PBEsol on r2SCAN+rVV10 geometries predicts that a free-standing (001) film of 2 cation layers cut from brookite (Pbca) TiO2 (indexed on a 9.2 × 5.4 × 5.1 Å cell, bare) (remark: not checked against measurements; these methods wrongly put other TiO2 phases below rutile) has an E_bulk(parent crystal) − E_bulk(rutile, P42/mnm) of -41.9 meV per cation.
r2SCAN on r2SCAN+rVV10 geometries predicts that the 2-cation-layer free-standing (001) slab of α-PbO2-structured GeO2 (Pbcn) (indices based on a 4.3 × 5.3 × 4.8 Å unit cell, bare surfaces) (remark: not checked against measurements) has an E_bulk(parent crystal) − E_bulk(rutile, P42/mnm) of 108.8 meV per cation.